First-principles data

## MoSn3S4Se4 [P3m1]
rev-vdW-DF2 results
N(E) within ~0.4 eV of E_F: 0.378 states/eV per atom

## Au₃In₂ [R3̄m, No. 166]
PET-MAD-S 1.6 (machine-learned potential) results
remark: doubtful: it relaxed to a cell whose proportions differ from the given one's by over 8%
cell volume per atom: 21.9 A^3/atom

## Nb₃Si₂ [P4/mbm, No. 127], at 15 GPa
r²SCAN results
ΔV/V: -6.266 %

## Cs₄Ag₂PAs [Amm2, No. 38]
PBEsol results
remark: without LO-TO splitting
ω_max(Γ): 287 1/cm

## RhCu₂Al₄ [Cmmm, No. 65], (001) in-plane biaxial strain of +1%
MS-PBEl results
N(E) within ~0.2 eV of E_F: 0.238 states/eV per atom

## CaIn₃ [Pm3̄m, No. 221]
LDA results
longitudinal sound velocity v_l (polycrystalline): 3.596 km/s
polycrystalline transverse sound velocity: 2.006 km/s
θ_D from the mean sound velocity: 231.9 K

## Zn₅STe₄ [I4̄, No. 82]
PBEsol results
harmonic mean of the directional hole effective masses: 0.224 m0
median of the optical transition energies: 4.443 eV

## V₂Pt₃ [Cmcm, No. 63]
PET-OMat-S (machine-learned potential) results
Voigt–Reuss–Hill shear modulus: 103.0 GPa
aggregate Young's modulus Y (VRH): 265.3 GPa
ν_VRH: 0.288
longitudinal sound velocity v_l (polycrystalline): 4.711 km/s
polycrystalline transverse sound velocity: 2.571 km/s
θ_D from the mean sound velocity: 348.9 K

## CuO [P4₂/mmc, No. 131], [001], [100] shear strain component = +3%
r²SCAN results
calculated energy gap: 0.00 eV

## W₂VS₃Se₃ [Cm, No. 8], (100) in-plane biaxial strain of +3%
r²SCAN results
N(E) within ~0.2 eV of E_F: 0.362 states/eV per atom

## ZrFePd₂ [I4/mmm, No. 139]
SevenNet-l3i5 (machine-learned potential) results
elastic constant C44: 61.83 GPa
ν_VRH: 0.371
longitudinal sound velocity v_l (polycrystalline): 5.056 km/s
polycrystalline transverse sound velocity: 2.291 km/s
θ_D from the mean sound velocity: 307.2 K

## BaLaSe₂F [P4/nmm, No. 129]
HSE06 results
a-axis lattice constant: 4.344 Å
c: 15.10 Å
volumetric mass density: 5.280 g/cm^3
mean nearest-neighbor separation: 2.768 Å

## Ba₂SrHf₃O₉ [P4/mmm, No. 123]
r²SCAN results
cell volume per atom: 14.2 A^3/atom

## MgPbSn₂Te₄ [Imma, No. 74], Imma-type order, 62% pairs of dissimilar atoms
LDA results
remark: doubtful: it includes the strain energy of another functional's geometry
heat of formation: -0.43 eV/atom

## Rh₇Zn [Fm3̄m, No. 225]
HSE06 results
longitudinal sound velocity v_l (polycrystalline): 6.122 km/s
polycrystalline transverse sound velocity: 3.407 km/s
θ_D from the mean sound velocity: 474.6 K

## TiCo [P4/mmm, No. 123], at the lattice parameters of TiIr
WC results
N(E) within ~0.2 eV of E_F: 1.371 states/eV per atom
mean Fermi speed: 2.698 10⁵ m/s
maximum site-projected spin moment: 0.000 μB